Computed values

According to DFT (r2SCAN), ScZrGe<sub>2</sub> (space group Amm2, orthorhombic) has a stiffness matrix element C<sub>44</sub> of 61.6 GPa, a stiffness matrix element C<sub>55</sub> of 31.1 GPa and a stiffness matrix element C<sub>66</sub> of 127 GPa.

At the r2SCAN+rVV10 level, Mg<sub>2</sub>SiSe<sub>4</sub> (space group I-42m, tetragonal) shows a stiffness matrix element C<sub>11</sub> of 51.4 GPa, a stiffness matrix element C<sub>12</sub> of 20.3 GPa, a stiffness matrix element C<sub>13</sub> of 30.0 GPa, a stiffness matrix element C<sub>33</sub> of 37.9 GPa, a stiffness matrix element C<sub>44</sub> of 21.9 GPa and a stiffness matrix element C<sub>66</sub> of 13.3 GPa.

At the DFT (r2SCAN) level, LiAcBe<sub>2</sub>H<sub>8</sub> (space group P-3, trigonal) shows a stiffness matrix element C<sub>11</sub> of 59.8 GPa, a stiffness matrix element C<sub>12</sub> of 3.9 GPa, a stiffness matrix element C<sub>13</sub> of 2.6 GPa, a stiffness matrix element C<sub>33</sub> of 71.6 GPa, a stiffness matrix element C<sub>44</sub> of 14.8 GPa and a stiffness matrix element C<sub>14</sub> of 0.7 GPa.

At the r2SCAN+rVV10 level, C<sub>3</sub>H<sub>4</sub>BrN<sub>3</sub>O<sub>3</sub>Pb (space group Pna2<sub>1</sub>, orthorhombic) shows a stiffness matrix element C<sub>11</sub> of 40.5 GPa, a stiffness matrix element C<sub>12</sub> of 21.9 GPa, a stiffness matrix element C<sub>13</sub> of 28.2 GPa, a stiffness matrix element C<sub>22</sub> of 24.3 GPa, a stiffness matrix element C<sub>23</sub> of 19.4 GPa and a stiffness matrix element C<sub>33</sub> of 49.3 GPa.

According to DFT (r2SCAN), Co<sub>3</sub>SnGe<sub>2</sub> (space group P6/mmm, hexagonal) has a stiffness matrix element C<sub>11</sub> of 317 GPa, a stiffness matrix element C<sub>12</sub> of 108 GPa, a stiffness matrix element C<sub>13</sub> of 85.7 GPa, a stiffness matrix element C<sub>33</sub> of 322 GPa and a stiffness matrix element C<sub>44</sub> of 86.7 GPa.

At the r2SCAN+rVV10 level, BaCaSnSb<sub>2</sub> (space group Cmc2<sub>1</sub>, orthorhombic) shows a stiffness matrix element C<sub>11</sub> of 59.8 GPa, a stiffness matrix element C<sub>12</sub> of 29.8 GPa, a stiffness matrix element C<sub>13</sub> of 25.9 GPa, a stiffness matrix element C<sub>22</sub> of 51.7 GPa, a stiffness matrix element C<sub>23</sub> of 18.5 GPa and a stiffness matrix element C<sub>33</sub> of 41.7 GPa.

At the DFT (r2SCAN) level, LaMg<sub>11</sub>Ag (space group C2/m, monoclinic) shows a stiffness matrix element C<sub>44</sub> of 44.2 GPa, a stiffness matrix element C<sub>55</sub> of 28.5 GPa, a stiffness matrix element C<sub>66</sub> of 26.6 GPa, a stiffness matrix element C<sub>15</sub> of 1.6 GPa, a stiffness matrix element C<sub>25</sub> of -3.8 GPa and a stiffness matrix element C<sub>35</sub> of 0.9 GPa.

At the DFT (r2SCAN) level, CaMnIrGe<sub>2</sub> (space group I-4m2, tetragonal) shows a stiffness matrix element C<sub>11</sub> of 168 GPa, a stiffness matrix element C<sub>12</sub> of 65.7 GPa, a stiffness matrix element C<sub>13</sub> of 72.2 GPa, a stiffness matrix element C<sub>33</sub> of 168 GPa, a stiffness matrix element C<sub>44</sub> of 60.9 GPa and a stiffness matrix element C<sub>66</sub> of 59.9 GPa.

According to DFT (r2SCAN), CaAu<sub>2</sub>Zn<sub>3</sub> (space group P6/mmm, hexagonal) has a stiffness matrix element C<sub>11</sub> of 126 GPa, a stiffness matrix element C<sub>12</sub> of 56.7 GPa, a stiffness matrix element C<sub>13</sub> of 71.4 GPa, a stiffness matrix element C<sub>33</sub> of 187 GPa and a stiffness matrix element C<sub>44</sub> of 33.7 GPa.

At the DFT (r2SCAN) level, La6Pd6P17 (space group I-43m) shows a stiffness matrix element C<sub>11</sub> of 192 GPa, a stiffness matrix element C<sub>12</sub> of 54.7 GPa and a stiffness matrix element C<sub>44</sub> of 44.5 GPa.

According to DFT (r2SCAN), Pd<sub>3</sub>Pt<sub>2</sub>Ga<sub>2</sub> (space group C2/m, monoclinic) has a stiffness matrix element C<sub>11</sub> of 229 GPa, a stiffness matrix element C<sub>12</sub> of 188 GPa, a stiffness matrix element C<sub>13</sub> of 130 GPa, a stiffness matrix element C<sub>22</sub> of 240 GPa, a stiffness matrix element C<sub>23</sub> of 143 GPa and a stiffness matrix element C<sub>33</sub> of 226 GPa.

At the DFT (r2SCAN) level, alpha-PbO<sub>2</sub> shows a stiffness matrix element C<sub>11</sub> of 198 GPa, a stiffness matrix element C<sub>12</sub> of 110 GPa, a stiffness matrix element C<sub>13</sub> of 119 GPa, a stiffness matrix element C<sub>22</sub> of 156 GPa, a stiffness matrix element C<sub>23</sub> of 71.1 GPa and a stiffness matrix element C<sub>33</sub> of 201 GPa.

According to DFT (r2SCAN), MgCu<sub>2</sub>In<sub>2</sub> (space group Pmmn, orthorhombic) has a stiffness matrix element C<sub>44</sub> of 44.5 GPa, a stiffness matrix element C<sub>55</sub> of 46.2 GPa and a stiffness matrix element C<sub>66</sub> of 29.7 GPa.

According to DFT (r2SCAN), La<sub>3</sub>Pd<sub>5</sub> (space group P-62m, hexagonal) has a stiffness matrix element C<sub>11</sub> of 125 GPa, a stiffness matrix element C<sub>12</sub> of 78.6 GPa, a stiffness matrix element C<sub>13</sub> of 69.0 GPa, a stiffness matrix element C<sub>33</sub> of 130 GPa and a stiffness matrix element C<sub>44</sub> of 25.1 GPa.

According to r2SCAN+rVV10, Rb<sub>3</sub>LaY<sub>2</sub>Te<sub>6</sub> (space group C2/m, monoclinic) has a stiffness matrix element C<sub>44</sub> of 21.3 GPa, a stiffness matrix element C<sub>55</sub> of 21.2 GPa, a stiffness matrix element C<sub>66</sub> of 20.4 GPa, a stiffness matrix element C<sub>15</sub> of -9.2 GPa, a stiffness matrix element C<sub>25</sub> of 9.3 GPa and a stiffness matrix element C<sub>35</sub> of 0.0 GPa.

According to DFT (r2SCAN), Bi2CuTiO6 (space group P21/c) has a stiffness matrix element C<sub>46</sub> of -1.1 GPa.

At the DFT (r2SCAN) level, ScCu<sub>5</sub>Ga<sub>2</sub> (space group P4/mmm, tetragonal) shows a stiffness matrix element C<sub>11</sub> of 224 GPa, a stiffness matrix element C<sub>12</sub> of 42.1 GPa, a stiffness matrix element C<sub>13</sub> of 111 GPa, a stiffness matrix element C<sub>33</sub> of 154 GPa, a stiffness matrix element C<sub>44</sub> of 81.5 GPa and a stiffness matrix element C<sub>66</sub> of 18.9 GPa.

At the DFT (r2SCAN) level, CaBiO<sub>3</sub> (space group R3, rhombohedral) shows a stiffness matrix element C<sub>11</sub> of 178 GPa, a stiffness matrix element C<sub>12</sub> of 94.2 GPa, a stiffness matrix element C<sub>13</sub> of 62.9 GPa, a stiffness matrix element C<sub>33</sub> of 119 GPa, a stiffness matrix element C<sub>44</sub> of 50.3 GPa and a stiffness matrix element C<sub>14</sub> of -3.0 GPa.

At the r2SCAN+rVV10 level, AuGaSe2 (space group Cc) shows a stiffness matrix element C<sub>44</sub> of 21.2 GPa, a stiffness matrix element C<sub>55</sub> of 32.3 GPa, a stiffness matrix element C<sub>66</sub> of 24.9 GPa, a stiffness matrix element C<sub>15</sub> of 6.8 GPa, a stiffness matrix element C<sub>25</sub> of 6.1 GPa and a stiffness matrix element C<sub>35</sub> of 4.2 GPa.

According to DFT (r2SCAN), TiMn<sub>3</sub>Ir<sub>2</sub>Al<sub>2</sub> (space group P-4m2, tetragonal) has a stiffness matrix element C<sub>11</sub> of 309 GPa, a stiffness matrix element C<sub>12</sub> of 34.9 GPa, a stiffness matrix element C<sub>13</sub> of 118 GPa, a stiffness matrix element C<sub>33</sub> of 231 GPa, a stiffness matrix element C<sub>44</sub> of 114 GPa and a stiffness matrix element C<sub>66</sub> of 5.1 GPa.

According to r2SCAN+rVV10, C<sub>13</sub>H<sub>13</sub>FN<sub>2</sub>OS (space group P-1, triclinic) has a stiffness matrix element C<sub>45</sub> of -0.6 GPa, a stiffness matrix element C<sub>46</sub> of -0.2 GPa and a stiffness matrix element C<sub>56</sub> of 0.0 GPa.

According to DFT (r2SCAN), LaAg<sub>2</sub>GaSn (space group P4/nmm, tetragonal) has a stiffness matrix element C<sub>11</sub> of 123 GPa, a stiffness matrix element C<sub>12</sub> of 45.8 GPa, a stiffness matrix element C<sub>13</sub> of 65.2 GPa, a stiffness matrix element C<sub>33</sub> of 107 GPa, a stiffness matrix element C<sub>44</sub> of 30.5 GPa and a stiffness matrix element C<sub>66</sub> of 27.5 GPa.

According to DFT (r2SCAN), Ba<sub>2</sub>Mg<sub>12</sub>Si<sub>7</sub> (space group P-3, trigonal) has a stiffness matrix element C<sub>15</sub> of 3.7 GPa.

At the r2SCAN+rVV10 level, C10H9ClO2 (space group P-1) shows a stiffness matrix element C<sub>45</sub> of -1.4 GPa, a stiffness matrix element C<sub>46</sub> of 4.0 GPa and a stiffness matrix element C<sub>56</sub> of -5.9 GPa.